| compound | system | functional | remark | result |
|---|---|---|---|---|
| *SiH₃CH₃ → *SiH₂CH₃ + *H on NiSi₂(111) (Si-terminated) | - | harmonic transition-state theory on optB88-vdW//rev-vdW-DF2 | the same calculation in rev-vdW-DF2 missed its lab check on barriers | log10 kf(200 °C) in s⁻¹ 3.9; log10 kf(300 °C) in s⁻¹ 5.3; log10 kf(400 °C) in s⁻¹ 6.3; log10 of the reverse rate constant in s⁻¹ at 300 °C, per site at unit coverages -0.1; reactive sticking coefficient at 300 °C (log10) -6.7 |
| the reaction RuH(PF3)3* → RuH(PF3)2* + PF3* on Ru/Si-terminated CsCl-type RuSi(110) | - | harmonic transition-state theory on RPBE//rev-vdW-DF2 | - | log10 kf(200 °C) in s⁻¹ 2.6; log10 kf(300 °C) in s⁻¹ 4.3; log10 kf(400 °C) in s⁻¹ 5.5; log10 of the reverse rate constant in s⁻¹ at 300 °C, per site at unit coverages 2.5 |
| CH₃C(CH₂)CH₂_ads → TMM_ads + H_ads on the (111) face of Cu | tmm: trimethylenemethane | harmonic transition-state theory on optB88-vdW//rev-vdW-DF2 | the same calculation in rev-vdW-DF2 missed its lab check on barriers | log10 kf(200 °C) in s⁻¹ 1.7; log10 kf(300 °C) in s⁻¹ 3.6; log10 kf(400 °C) in s⁻¹ 4.9; log10 of the reverse rate constant in s⁻¹ at 300 °C, per site at unit coverages 7.2 |
| splitting of chemisorbed Ru(CH₃CH) into a ruthenium adatom and adsorbed CH₃CH on Ru(101̄5) | - | harmonic transition-state theory on r2SCAN+rVV10//rev-vdW-DF2 | the same calculation in rev-vdW-DF2 missed its lab check on barriers | log10 kf(200 °C) in s⁻¹ 4.5; log10 kf(300 °C) in s⁻¹ 6.0; log10 kf(400 °C) in s⁻¹ 7.0; log10 of the reverse rate constant in s⁻¹ at 300 °C, per site at unit coverages 7.0 |
| Mo(NH₂)I₂* dissociation to MoI₂* + NH₂* on β-Mo₂N(001) (Mo/N termination) | - | harmonic transition-state theory on rev-vdW-DF2 | this method missed its lab check on barriers; the program warned about an electronic state; the barrier may be far too high, as the path may not begin at the reactant's lowest pose | log10 kf(200 °C) in s⁻¹ 4.5; log10 kf(300 °C) in s⁻¹ 6.0; log10 kf(400 °C) in s⁻¹ 7.2; log10 of the reverse rate constant in s⁻¹ at 300 °C, per site at unit coverages 9.1 |
| the reaction SiHI2* → SiI2* + H* on Si-terminated NbSi2(10-12) | - | harmonic transition-state theory on rev-vdW-DF2 | this method missed its lab check on barriers | log10 kf(200 °C) in s⁻¹ 11.0; log10 kf(300 °C) in s⁻¹ 11.3; log10 kf(400 °C) in s⁻¹ 11.6 |
| elementary step CH₃CHC* + * → CH₂CHC* + H* on tetragonal MoSi₂(112) with Si termination | - | harmonic transition-state theory on r2SCAN+rVV10//rev-vdW-DF2 | the same calculation in rev-vdW-DF2 missed its lab check on barriers; the surface itself rearranges | log10 kf(200 °C) in s⁻¹ 7.2; log10 kf(300 °C) in s⁻¹ 8.2; log10 kf(400 °C) in s⁻¹ 8.9 |
| the reaction N2* → 2 N* on Rh(111) precovered with 11.9 F per nm² | 1.01 nm² cell | harmonic transition-state theory on optB88-vdW//rev-vdW-DF2 | the same calculation in rev-vdW-DF2 missed its lab check on clean surfaces' barriers; the layer rearranges into a higher form than its reference, and a lower one may exist | log10 kf(200 °C) in s⁻¹ -38.0; log10 kf(300 °C) in s⁻¹ -29.3; log10 kf(400 °C) in s⁻¹ -23.2; log10 of the reverse rate constant in s⁻¹ at 300 °C, per site at unit coverages -15.2; base-10 logarithm of the reaction probability per incident gas molecule at 300 °C, if not blocked by the layer -40.8 |